DFT results

threefold-coordinated Si atom with one dangling bond and three O neighbours, near the interface between SiO2 and Si(110), 4.3 Å from interface 2 on the amorphous SiO2 side / HISS (remark: one site in one model; the same calculation in HSE06 missed its lab check) / defect level (+1/0) above EV of silicon: 1.08 eV